Calculated properties

Calculations on an O vacancy (charge +1; the missing O was bonded to 2 Ga and 1 Zn; nearest metals Ga at 1.8 Å, Ga at 1.8 Å, Zn at 2.2 Å, Ga at 3.2 Å and In at 3.4 Å) in low-density amorphous structure of InGaZnO4 at 5.24 grams per cubic centimetre with HSE06 on r2SCAN geometries (remark: not checked against measurements; a learned potential made the glass; this form is never the stable one in HSE06) yield a standard deviation of the whole ESR pattern from In, Ga and H hyperfine splittings of 53.7 mT, a standard deviation of the whole ESR pattern from In, Ga and H hyperfine splittings (without the nucleus that adds most) of 20.4 mT and a participation ratio of the spin (as a share of a cell of about 170 atoms) of 0.045.

With HSE06 on r2SCAN geometries, we obtain for an O vacancy (charge +1; the missing O was bonded to 1 In and 2 Ga; nearest metals Ga at 1.8 Å, Ga at 2.0 Å, In at 2.3 Å, Ga at 3.4 Å and Zn at 3.6 Å) in amorphous indium gallium zinc oxide with an atomic ratio of In:Ga:Zn = 2:3:1 (remark: not checked against measurements; a learned potential made the glass; this form is never the stable one in HSE06) a standard deviation of the whole ESR pattern from In, Ga and H hyperfine splittings of 81.0 mT, a standard deviation of the whole ESR pattern from In, Ga and H hyperfine splittings (without the nucleus that adds most) of 19.3 mT and a participation ratio of the spin (as a share of a cell of about 170 atoms) of 0.036.

Calculations on an O vacancy (charge +1; the missing O was bonded to 1 In, 1 Ga and 2 Zn; nearest metals Ga at 1.7 Å, Zn at 1.8 Å, Zn at 2.0 Å, In at 2.6 Å and Zn at 3.3 Å) in amorphous In-Ga-Zn oxide (In:Ga:Zn = 5:1:6) with r²SCAN (remark: not checked against measurements; a learned potential made the glass; this form is never the stable one in HSE06) yield a standard deviation of the whole ESR pattern from In, Ga and H hyperfine splittings of 24.0 mT, a standard deviation of the whole ESR pattern from In, Ga and H hyperfine splittings (without the nucleus that adds most) of 6.6 mT and a participation ratio of the spin (as a share of a cell of about 160 atoms) of 0.083.

With LAK on r2SCAN geometries, we obtain for an O vacancy (charge +1; the missing O was bonded to 2 In, 1 Ga and 1 Zn; nearest metals Ga at 1.6 Å, In at 2.2 Å, In at 2.3 Å, Zn at 2.6 Å and Ga at 3.2 Å) in amorphous indium gallium zinc oxide with an atomic ratio of In:Ga:Zn = 3:1:1 (remark: not checked against measurements; a learned potential made the glass; the structure isn't a minimum in HSE06; it may ionize in a larger cell; this form is never the stable one in HSE06) a standard deviation of the whole ESR pattern from In, Ga and H hyperfine splittings of 96.9 mT, a standard deviation of the whole ESR pattern from In, Ga and H hyperfine splittings (without the nucleus that adds most) of 23.7 mT and a participation ratio of the spin (as a share of a cell of about 170 atoms) of 0.039.